Computed values

[PBEsol] Hf2Ru3Ni4 (space group C2/m): V/N = 13.9 Å3/atom
[TM] V2SnO6 (space group P-31m), FM spin arrangement: DOS within ~0.4 eV of EF = 0.437 states/eV per atom, spin polarisation of the electronic states near the Fermi level = 92.77 %, maximum local spin moment = 0.951 Bohr magnetons